Simulation summary

Compound; Symmetry; Case; Functional; Defect formation enthalpy ΔH_f [eV]
Hf₃Te; #1; Hf(Te)⁰, 32-atom cell, Hf-rich growth conditions; r²SCAN; 0.71
PtAu; #129; V(Pt)⁰, 36-atom cell, Pt-rich growth conditions; r²SCAN+rVV10; 1.04
LiCrBr4; -; neutral Cr-on-Li antisite in a sheet, 36-atom cell, from the pure elements; GGA-PBEsol; 2.37
CaPt₂AlGe; #129; V(Al)⁰, vs. pure elements, 30 atoms/cell; GGA-PBEsol; 2.49